Calculated properties

According to PET-OMat-S (machine-learned potential), In4Ga4P5As3 [Pmm2, #25] has an elastic Debye temperature of 305.0 K.
At the HISS level, IrCs4S4 [C2/m, #12] (remark: not the ground state) shows an elastic Debye temperature of 135.6 K.
At the PET-OMat-S (machine-learned potential) level, ZrNb2Si2C5 [P3m1] (P3m1 order with 30% unlike pairs) shows an elastic Debye temperature of 454.8 K.
At the DFT (PBEsol) level, PbLaO2Br [I4mm, #107] shows an elastic Debye temperature of 210.2 K.
According to DFT (PBEsol), Pt5Rh [Cmmm, #65] has an elastic Debye temperature of 281.7 K.
At the DFT (PBEsol) level, AlBiO3 [C2/m] shows an elastic Debye temperature of 322.8 K.
At the DFT (PBEsol) level, K2PdO2 [Immm] shows an elastic Debye temperature of 279.6 K.
According to DFT (r2SCAN), Zr3GeP [Cmcm, #63] has an elastic Debye temperature of 362.2 K.